Crystal & Space group & Case & Method & Remark & Result \\
\hline
chalcopyrite AgGaS2 & I-42d & +1.6% biaxial strain in the (100) plane, other dimensions held & HSE06 hybrid DFT & - & mean distance to the nearest neighbour 2.380 Å; shortest distance from Ag to its first shell of neighbours 2.600 Å; longest distance from Ag to its first shell of neighbours 2.601 Å \\
HfSnS4 & C2/m & +3% biaxial strain in the (100) plane, other dimensions held & HSE06+D3 & - & mean distance to the nearest neighbour 2.560 Å; shortest distance from Sn to its first shell of neighbours 2.566 Å; longest distance from Sn to its first shell of neighbours 2.621 Å \\
CoIrZr$_2$ & R$\bar{3}$m & shear strain of +1.5% between the [110] and [001] directions & DFT (PBEsol) & - & mean distance to the nearest neighbour 2.767 Å; shortest distance from Co to its first shell of neighbours 2.765 Å; longest distance from Co to its first shell of neighbours 2.808 Å \\
AgAuCe$_2$Sn$_2$ & P3m1 & in the Ce$_2$AgAuGe$_2$ lattice & DFT (PBEsol) & - & mean distance to the nearest neighbour 2.751 Å; mean distance from the Sn site to its 3 nearest neighbours 2.640 Å \\
Mn$_5$V$_3$ & Cmmm & in the Mo$_5$V$_3$ lattice & r2SCAN meta-GGA & doubtful & mean distance to the nearest neighbour 2.647 Å; mean distance from the Mn site to its first shell of neighbours 2.772 Å \\
HfZr2Pt4Bi4 & I-42m & +3.38% shear strain between [100] and [001] & HSE06 hybrid DFT & - & mean distance to the nearest neighbour 2.725 Å; shortest distance from Zr to its first shell of neighbours 2.734 Å; longest distance from Zr to its first shell of neighbours 2.776 Å \\
AlCuSSe & I2$_1$2$_1$2$_1$ & biaxially strained by +3% in the (010) plane, cell otherwise fixed & HSE06 hybrid DFT & - & mean distance to the nearest neighbour 2.361 Å; shortest distance from Cu to its first shell of neighbours 2.402 Å; longest distance from Cu to its first shell of neighbours 2.505 Å \\
C$_2$GeSi$_4$ & R3m & biaxially strained by +1.5% in the (0001) plane, cell otherwise fixed & r2SCAN meta-GGA & - & mean distance to the nearest neighbour 2.004 Å; shortest distance from Ge to its first shell of neighbours 2.079 Å; longest distance from Ge to its first shell of neighbours 2.445 Å \\
orthorhombic GeS & - & shear strain of +1.8% between the [010] and [001] directions & r2SCAN+rVV10 & - & mean distance to the nearest neighbour 2.416 Å; shortest distance from S to its first shell of neighbours 2.416 Å; longest distance from S to its first shell of neighbours 2.435 Å \\
AuNiSn & P-62m & +1.6% biaxial strain in the (11-20) plane, other dimensions held & r2SCAN meta-GGA & - & mean distance to the nearest neighbour 2.678 Å; shortest distance from Sn to its first shell of neighbours 2.617 Å; longest distance from Sn to its first shell of neighbours 3.254 Å \\
BaN$_2$Y$_2$ & I4/mmm & in the BaY$_2$O$_2$ lattice & r2SCAN meta-GGA & - & mean distance to the nearest neighbour 2.557 Å; mean distance from the N site to its 4 nearest neighbours 2.201 Å \\
Hf2ZrNi4Si4 & Immm & +2% uniaxial strain along [001], other dimensions held & r2SCAN meta-GGA & - & mean distance to the nearest neighbour 2.466 Å; shortest distance from Ni to its first shell of neighbours 2.351 Å; longest distance from Ni to its first shell of neighbours 2.823 Å \\
YScCO & P63mc & on the lattice of YAlCO & r2SCAN meta-GGA & - & mean distance to the nearest neighbour 2.059 Å; mean distance from the Sc site to its first shell of neighbours 1.953 Å \\
HfLi$_8$Mn$_3$ & P3m1 & in the HfMn$_3$Zn$_8$ lattice & r2SCAN meta-GGA & - & mean distance to the nearest neighbour 2.585 Å; mean distance from the Li site to its first shell of neighbours 2.695 Å \\
H$_8$N$_2$S$_2$Sn$_4$ & C2/c & biaxially strained by +2% in the (001) plane, cell otherwise fixed & r2SCAN+rVV10 & - & mean distance to the nearest neighbour 1.769 Å; shortest distance from H to its first shell of neighbours 1.706 Å; longest distance from H to its first shell of neighbours 1.719 Å \\
β-SiZr & - & uniaxial ε_[001] = -3%, ε$_⊥$ = 0 & r2SCAN meta-GGA & - & mean distance to the nearest neighbour 2.553 Å; shortest distance from Si to its first shell of neighbours 2.399 Å; longest distance from Si to its first shell of neighbours 2.921 Å \\
O$_4$RbSe & P$\bar{1}$ & in the KSeO$_4$ lattice & DFT (PBEsol) & - & mean distance to the nearest neighbour 1.782 Å; mean distance from the Rb site to its 6 nearest neighbours 2.791 Å \\
O$_7$P$_2$Sn$_2$ & P2$_1$/c & in the Cu$_2$P$_2$O$_7$ lattice & r2SCAN meta-GGA & - & mean distance to the nearest neighbour 1.601 Å; mean distance from the Sn site to its 4 nearest neighbours 2.226 Å \\
Cd$_5$Sr$_2$Zn$_3$ & P$\bar{4}$m2 & in the Sr$_2$Zn$_3$Al$_5$ lattice & r2SCAN meta-GGA & - & mean distance to the nearest neighbour 2.733 Å; mean distance from the Cd site to its first shell of neighbours 2.718 Å \\
Au$_3$Hg$_2$In$_3$Se$_8$ & P$\bar{4}$ & in the Ag$_3$Hg$_2$In$_3$Se$_8$ lattice & r2SCAN meta-GGA & - & mean distance to the nearest neighbour 2.631 Å; mean distance from the Au site to its 4 nearest neighbours 2.620 Å \\
NiY$_2$Zn & P2$_1$/m & uniaxial ε_[001] = +1.6%, ε$_⊥$ = 0 & r2SCAN meta-GGA & - & mean distance to the nearest neighbour 2.759 Å; shortest distance from Y to its first shell of neighbours 2.780 Å; longest distance from Y to its first shell of neighbours 3.167 Å \\
Al$_2$Ga$_3$P$_4$Sb & Imm2 & biaxially strained by +4.5% in the (001) plane, cell otherwise fixed & HSE06 hybrid DFT & - & mean distance to the nearest neighbour 2.480 Å; shortest distance from Ga to its first shell of neighbours 2.464 Å; longest distance from Ga to its first shell of neighbours 2.645 Å \\
HgSnS2 & Amm2 & on the lattice of PbSnS2 & r2SCAN+rVV10 & - & mean distance to the nearest neighbour 2.623 Å; mean distance from the Hg site to its 5 nearest neighbours 2.858 Å \\
Cu$_5$PtTaTi & Pmm2 & biaxially strained by -3.6% in the (001) plane, cell otherwise fixed & r2SCAN meta-GGA & - & mean distance to the nearest neighbour 2.556 Å; shortest distance from Ta to its first shell of neighbours 2.578 Å; longest distance from Ta to its first shell of neighbours 2.732 Å \\